| formula | symmetry | functional | energy of formation [eV per atom] |
|---|---|---|---|
| La₈Ge₅Se | #82 | r2SCAN | -1.12 |